{"compound": "near-interface Si vacancy in SiO2/Si0.75Ge0.25(001) with the Si0.75Ge0.25 strained to match Si", "system": "7.8 Å inside Si0.75Ge0.25 measured from interface 1, 1 Ge + 3 Si first neighbours, Fermi energy at the top of the Si0.75Ge0.25 valence band, μ_Si referenced to Si", "method": "HISS", "remark": "one site in one model; not checked against measurements", "formation energy (charge +2) [eV]": 4.48, "formation energy (charge +1) [eV]": 4.19, "formation energy (charge 0) [eV]": 4.26, "formation energy (charge -1) [eV]": 4.86, "formation energy (charge -2) [eV]": 5.88}
{"compound": "N on O's site in amorphous Ga-Zn oxide (Ga:Zn = 1:1)", "system": "at an O site originally bonded to Ga at 1.85 Å, Ga at 1.89 Å, Zn at 2.12 Å, Zn at 2.25 Å, Fermi level at the conduction band minimum, against ½N2 and ½O2", "method": "r2SCAN", "remark": "a learned potential made the glass; not checked against measurements, and a related check on crystals missed; one site in one model; the holes would rather be in the valence band", "formation energy (charge +1) [eV]": 6.25}
{"compound": "H interstitial near the nitrided SiO2–4H-SiC(11-20) interface", "system": "0.2 Å into the 4H-SiC from interface 1, bonded to 1 N at charge +1, bonded to 1 Si at charge -1, Fermi level at the VBM of 4H-SiC, against H2 molecules", "method": "r2SCAN", "remark": "one site in one model; not checked against measurements", "formation energy (charge +1) [eV]": -0.99, "formation energy (charge 0) [eV]": 2.52, "formation energy (charge -1) [eV]": 3.36}
{"compound": "AlH(CH3) adsorbed on Al-terminated Al3Ta(110) precovered with 17.9 Ta per nm²", "system": "1.4 nm² cell", "method": "rev-vdW-DF2", "remark": "this method missed its lab check on clean surfaces; an adsorbed state may be short-lived", "formation energy (against Al(s) and CH4(g)) [eV]": -1.77, "change in adsorption energy from the clean surface (positive if weaker) [eV]": -1.81}
{"compound": "SiH2Cl adsorbed on the Co/Si-terminated (100) surface of CoSi at an acetylacetonate precoverage of 2.6 nm⁻²", "system": "1.56 nm² cell, acac: acetylacetonate", "method": "rev-vdW-DF2", "remark": "this method missed its lab check on clean surfaces", "formation energy (against SiH4(g), HCl(g) and H2(g)) [eV]": -1.53}
{"compound": "atomic H adsorbed on Si-terminated NbSi2(10-12) precovered with 3.9 SiCl per nm²", "system": "1.53 nm² cell", "method": "rev-vdW-DF2", "remark": "this method missed its lab check on clean surfaces", "formation energy (against H2(g)) [eV]": -0.08, "change in adsorption energy from the clean surface (positive if weaker) [eV]": 0.37}
{"compound": "Cl_i in amorphous InGaZnO4 with a low mass density of 4.75 g/cm³", "system": "at a site where it is a chloride anion at net charge -1, Cl bound to neighboring In at 2.60 Å and Zn at 2.71 Å, electron chemical potential at the CBM, μ_Cl = ½μ(Cl2)", "method": "DD-PBE0", "remark": "a learned potential made the glass; not checked against measurements; one site in one model", "formation energy (charge -1) [eV]": -2.16}
{"compound": "Mo-on-Al substitution near the interface between an amorphous Al2O3 overlayer and a MoS2 monolayer", "system": "2.0 Å into the amorphous Al2O3 from interface 1, at a site bonded to 4 O, Fermi level at the VBM of monolayer MoS2, against bcc Mo and fcc Al", "method": "r2SCAN+rVV10", "remark": "one site in one model; not converged with the cell's size; not checked against measurements", "formation energy (charge +1) [eV]": 2.59}
{"compound": "interstitial O atom close to the interface between SiO2 and Si(001) (model no. 2)", "system": "0.0 Å into the Si from interface 1, bonded to 2 Si at charge 0, Fermi level at the VBM of Si, against O2 molecules", "method": "r2SCAN", "remark": "one site in one model; the defect moves or rebonds away from this site; not checked against measurements", "formation energy (charge 0) [eV]": -4.59}
{"compound": "CCC adsorbed on Al/Cu-terminated θ-CuAl2(101)", "method": "optB88-vdW//rev-vdW-DF2", "remark": "the same calculation in rev-vdW-DF2 missed its lab check; the surface itself rearranges", "formation energy (against CH4(g) and H2(g)) [eV]": 5.67}
{"compound": "Ge on Si's site near the interface of HfO2/SiO2 on Si(001)", "system": "0.7 Å into the amorphous SiO2 from interface 2, the first interface of SiO2 with HfO2, at a site bonded to 4 O, Fermi level at the VBM of Si, against Ge and Si", "method": "HISS", "remark": "one site in one model; not converged with the cell's size; not checked against measurements", "formation energy (charge 0) [eV]": 3.92}
{"compound": "AlH on the Al-terminated (110) surface of D0₂₃ ZrAl3", "method": "RPBE//rev-vdW-DF2", "remark": "the same calculation in rev-vdW-DF2 missed its lab check", "formation energy (against Al(s) and H2(g)) [eV]": 0.01}
{"compound": "interstitial H near the interface of SiO2 on the polar faces of GaN", "system": "1.2 Å into the GaN from interface 1, the Ga face, (0001), of GaN against SiO2, bonded to 1 N at charge +1, bonded to 1 Ga at charge -1, Fermi level at the VBM of GaN, against H2 molecules", "method": "HSE06", "remark": "one site in one model; its depth differs with its charge; not checked against measurements", "formation energy (charge -1) [eV]": 2.50}
{"compound": "vacancy on the Ga site near the interface of Al2SiO5 and GaN (0001)", "system": "1.5 Å into the GaN from interface 2, the N face, (000-1), of GaN against Al2SiO5, at a site bonded to 4 N, Fermi level at the VBM of GaN, against α-Ga", "method": "r2SCAN", "remark": "one site in one model; the defect moves or rebonds away from this site; not checked against measurements", "formation energy (charge +2) [eV]": 4.25, "formation energy (charge +1) [eV]": 5.45}
{"compound": "H adsorbed as a single atom on CoAl(110) with Al/Co termination and 6.6 AlCl units per nm² preadsorbed", "system": "cell cross-section 0.91 nm^2", "method": "optB88-vdW//rev-vdW-DF2", "remark": "the same calculation in rev-vdW-DF2 missed its lab check on clean surfaces", "formation energy (against H2(g)) [eV]": -0.55, "change in adsorption energy from the clean surface (positive if weaker) [eV]": 0.13}
{"compound": "SiH3 adsorbed on Si-terminated MnP-type RhSi(011) (axes b < a < c) precovered with 12.6 Si per nm²", "system": "cell cross-section 1.58 nm^2", "method": "optB88-vdW//rev-vdW-DF2", "remark": "the same calculation in rev-vdW-DF2 missed its lab check on clean surfaces; the search may have missed a lower arrangement of the layer", "formation energy (against SiH4(g) and H2(g)) [eV]": -0.67}